Calculated properties

With a mean-field microkinetic model on r2SCAN+rVV10//rev-vdW-DF2 (worse than guessing on published processes), we obtain for the Ti(N(CH3)2)4/SiH3CH3 thermal ALD process for TiSi2 on Si-terminated TiSi2(111) (C54 phase) (doses: 10 Pa for 2 s then 100 Pa for 10 s, with 5 s purges) (remark: this model missed its lab check; growth from the precursor alone may be false; the model has no sink for the precursor's carbon, so any that stays limits growth; saturation is unsure, as dense layers rebuild the surface; no growth of TiSi2, with solid C favoured; that may be false, as this functional puts deposition too far uphill; the precursor alone deposits more if its residues can form a compound; not yet steady) a net Si loading per cycle at T = 300 °C of 0.00 atoms/nm² and a net Ti loading per cycle at T = 300 °C of 0.00 atoms/nm². With a mean-field microkinetic model on RPBE//rev-vdW-DF2 (worse than guessing on published processes), we obtain for the thermal ALD cycle WCl6 → purge → SiHCl3 → purge → H2 → purge for WSi2 on Si-terminated WSi2(112) of the tetragonal phase (doses: 10 Pa for 2 s then 100 Pa for 10 s then 100 Pa for 10 s, with 5 s purges) (remark: this model missed its lab check; some by-products' volatility is assumed; saturation is unsure, as dense layers rebuild the surface; no growth of WSi2; that may be false, as this functional puts deposition too far uphill) a net Si loading per cycle at T = 200 °C of 0.00 atoms/nm², a net W loading per cycle at T = 200 °C of 0.00 atoms/nm², a net Si loading per cycle at T = 300 °C of -0.28 atoms/nm² and a net W loading per cycle at T = 300 °C of -0.14 atoms/nm².